formula	space group	method	result
Mg2AlTaO6	Fm-3m	r2SCAN meta-GGA	volume 10.8 Å^3/atom
orthorhombic Co4Al2InGe	#47	r2SCAN meta-GGA	E_form -0.19 eV/atom